DFT results

formula  space group  theory  remark  alloy formation enthalpy from the Pmm2 parent compounds HfZrN<sub>2</sub>Br<sub>2</sub> and HfTiN<sub>2</sub>Br<sub>2</sub> [meV/atom]
Hf2ZrTiN4Br4  Fmm2  LDA  doubtful: it includes the strain energy of another functional's geometry  0.892